Computed values

a (10-12) grain boundary in Ru with S substituted at the small-volume site (2× supercell) was studied in PET-MAD (a learned potential), where its GB segregation energy E_seg per defect equals -0.67 eV, its EGB equals 0.426 J m⁻² and its GB excess volume equals 0.378 Å.
the co-doped Rh Σ3(111) GB (S on the open host site, P on the compact host site, 2-fold cell) was studied in PET-MAD (a learned potential), where its GB segregation energy E_seg per defect equals -1.14 eV, its EGB equals -2.86 J m⁻² and its GB excess volume equals 1.90 Å.
oxygen on a monolayer of Re on Ru(0001) at -1% strain was studied in HSE06 (our DFT code), where its ΔE_ads(O, θ = 1/4 ML) equals -3.36 eV, its ΔE_ads(O, 1/4 → 1/2 ML) equals -3.25 eV and its ΔΦ at 1/4 ML equals 0.06 eV.
Within a tunnelling model on HSE06 + SOC, B_Si at the a-Co0.50Si0.50/Si contact (plane 3, site 1, 4 Si neighbours, sample 3) is found to have a log10 of the specific contact resistivity in Ω·cm² of -9.29.
Within r2SCAN, Sn_Ge in layer 1 of the a-Ti0.50(Si,Ge)0.50/Si0.5Ge0.5 interface (wide sample 5, site 4, neighbors: 2 Ti + 2 Si) is found to have an extra volume due to the impurity atom of 4.81 Å^3, a residual energy after dopant removal of -0.00015 eV and a magnitude of the residual volume change after removing the dopant of 0.38 Å^3.
Within PET-MAD (a learned potential), the S-doped Cu Σ3(111) grain boundary (interstitial site 1) is found to have a GB segregation energy E_seg per defect of 0.793 eV, an EGB of 2.32 J m⁻² and a GB excess volume of 2.63 Å.
the C jump via Si(0)-Si(+1)-O (entry 47, Si-Si distance 2.35 Å, Si-O-Si angle 141°) in model C of the -2.0%-strained Si(110)-SiO2 interface was studied in PET-MAD (a learned potential), where its defect formation energy relative to the atom in c-Si equals 1.23 eV and its reaction energy of the hop equals 2.47 eV.
the H-doped Σ13(510) W grain boundary (interstitial positions 1 and 3 both occupied) was studied in PET-MAD (a learned potential), where its GB segregation energy E_seg per defect equals -1.01 eV and its GB excess volume equals 0.371 Å.
Within r2SCAN, S for Si in the film (site 1, with 4 Ti and 3 Si as neighbours) at a contact of amorphous Ti0.50Si0.50 on Si, wide sample 1 is found to have an extra volume due to the impurity atom of 5.91 Å^3, a residual energy after dopant removal of 0.024 eV and a magnitude of the residual volume change after removing the dopant of 2.2 Å^3.
Within PET-MAD (a learned potential), O adsorbed on monolayer Mo on W(110) after exposure to 30 L of O2 at 700 K is found to have a differential adsorption energy of atomic oxygen at the coverage reached of -4.26 eV and an average E_ads of O of -4.69 eV.
atomic oxygen on the Pd(111) surface was studied in r2SCAN (VASP, free layers: 2, k points: 12, layers: 4), where its ΔE_ads(O, θ = 1/4 ML) equals -1.59 eV and its ΔΦ at 1/4 ML equals 0.50 eV.
substitutional Sn on Si site 9 (8 Ti neighbors) in the amorphous Ti0.62Si0.38 contact film on Si (sample 2) was studied in PET-MAD (a learned potential, unrelaxed), where its segregation energy with respect to a bulk site equals -0.0353 eV.
O2 on a clean Cu monolayer on Cr(110) under -4% strain was studied in BEEF-vdW (Quantum ESPRESSO), where its O2 dissociation barrier equals 0.00 eV, its O2 dissociative chemisorption energy equals -3.02 eV and its work function of the surface before the arrival of O2 equals 5.11 eV.
the insertion of InI into H3Si-SiH3 was studied in MP2 (PySCF), where its ΔE‡_ins equals 191.76 kJ/mol, its reaction energy E_rxn equals 18.18 kJ/mol and its singlet–triplet gap of the inserting species equals 302.70 kJ/mol.
P for Si in plane 5 (site 1, with 4 Si as neighbours) at a contact of amorphous Ti0.50Si0.50 on Si, sample 14 was studied in a tunnelling model on r2SCAN (VASP, relaxed, k points: 6), where its log10 of the specific contact resistivity in Ω·cm² equals -9.51.
the In impurity with 4 germanium and 3 silicon neighbors in a cavity of the amorphous Ti0.33(Si,Ge)0.67 overlayer contacting the Si0.5Ge0.5 substrate (site 1 of sample 1) was studied in PET-MAD (a learned potential, unrelaxed), where its segregation energy with respect to a bulk site equals 0.0937 eV.